{"compound": "Sc3RhIn3Sn2", "space_group": "P-62m", "method": "r²SCAN", "states at Fermi level with spin-orbit coupling [per eV per atom]": 0.33}
{"compound": "Gd3I3Mn", "space_group": "P21/m, monoclinic", "method": "r²SCAN+rVV10", "states at Fermi level with spin-orbit coupling [per eV per atom]": 0.29}
{"compound": "Au2Ba8PdPt", "space_group": "P2/m, monoclinic", "method": "r²SCAN", "states at Fermi level with spin-orbit coupling [per eV per atom]": 0.57}
{"compound": "Ga4IrPt3Y2", "space_group": "P-4m2, tetragonal", "method": "r²SCAN", "states at Fermi level with spin-orbit coupling [per eV per atom]": 0.52}
{"compound": "ZrPtSi", "space_group": "Pnma", "method": "r²SCAN", "states at Fermi level with spin-orbit coupling [per eV per atom]": 0.09, "cohesive energy with spin-orbit coupling [eV/atom]": 6.35}
{"compound": "Ir5CuGa6", "space_group": "P2/m", "method": "r²SCAN", "states at Fermi level with spin-orbit coupling [per eV per atom]": 0.26}
{"compound": "BaSrAu2As2", "space_group": "P-3m1", "method": "r²SCAN+rVV10", "states at Fermi level with spin-orbit coupling [per eV per atom]": 0.03}
{"compound": "LaScSn", "space_group": "P4/nmm", "method": "r²SCAN", "states at Fermi level with spin-orbit coupling [per eV per atom]": 0.61}
{"compound": "Ag4Au5Ge", "space_group": "P4/mmm", "method": "r²SCAN", "states at Fermi level with spin-orbit coupling [per eV per atom]": 0.27}
{"compound": "Co2Hf3", "space_group": "Immm, orthorhombic", "method": "r²SCAN", "states at Fermi level with spin-orbit coupling [per eV per atom]": 0.95, "cohesive energy with spin-orbit coupling [eV/atom]": 5.63}
{"compound": "Hf5Sc", "space_group": "P-62m, hexagonal", "method": "r²SCAN", "states at Fermi level with spin-orbit coupling [per eV per atom]": 0.59, "cohesive energy with spin-orbit coupling [eV/atom]": 5.69}
{"compound": "B6Os8Y3", "space_group": "Fmmm, orthorhombic", "method": "r²SCAN", "states at Fermi level with spin-orbit coupling [per eV per atom]": 0.57, "cohesive energy with spin-orbit coupling [eV/atom]": 6.99}
{"compound": "Al3La2Pt4Sc", "space_group": "P-4m2, tetragonal", "method": "r²SCAN", "states at Fermi level with spin-orbit coupling [per eV per atom]": 0.68, "cohesive energy with spin-orbit coupling [eV/atom]": 5.47}
{"compound": "HfNi2Pt", "space_group": "Cmcm, orthorhombic", "method": "r²SCAN", "states at Fermi level with spin-orbit coupling [per eV per atom]": 0.22, "cohesive energy with spin-orbit coupling [eV/atom]": 5.82}
{"compound": "body-centered tetragonal tin", "space_group": "I4/mmm, tetragonal", "method": "r²SCAN", "states at Fermi level with spin-orbit coupling [per eV per atom]": 0.51}
{"compound": "NaYbP2S6", "space_group": "P-1", "method": "r²SCAN", "states at Fermi level with spin-orbit coupling [per eV per atom]": 0.54}
{"compound": "AgGe3Te4", "space_group": "Imm2, orthorhombic", "method": "r²SCAN+rVV10", "states at Fermi level with spin-orbit coupling [per eV per atom]": 0.39}
{"compound": "NbPt4Rh4", "space_group": "I4/mmm, tetragonal", "method": "r²SCAN", "states at Fermi level with spin-orbit coupling [per eV per atom]": 0.84, "cohesive energy with spin-orbit coupling [eV/atom]": 5.69}
{"compound": "GeIrV6", "space_group": "Pm-3, cubic", "method": "r²SCAN", "states at Fermi level with spin-orbit coupling [per eV per atom]": 0.98}
{"compound": "Cu3AuZn3", "space_group": "P-1", "method": "r²SCAN", "states at Fermi level with spin-orbit coupling [per eV per atom]": 0.28}
{"compound": "Heusler Au2CeIn", "method": "r²SCAN", "states at Fermi level with spin-orbit coupling [per eV per atom]": 0.64}
{"compound": "Au3Ga3Y", "space_group": "P21/m, monoclinic", "method": "r²SCAN", "states at Fermi level with spin-orbit coupling [per eV per atom]": 0.37}
{"compound": "AuSn2Sr2Zn", "space_group": "P-6m2, hexagonal", "method": "r²SCAN", "states at Fermi level with spin-orbit coupling [per eV per atom]": 0.52}
{"compound": "K3Bi2MnSe6", "space_group": "C2/m", "method": "r²SCAN+rVV10", "states at Fermi level with spin-orbit coupling [per eV per atom]": 0.17}